At the r2SCAN+U level, BiCrO₃ (bismuth chromite) [Pna2₁, #33] shows a formation energy of -1.85 eV per atom.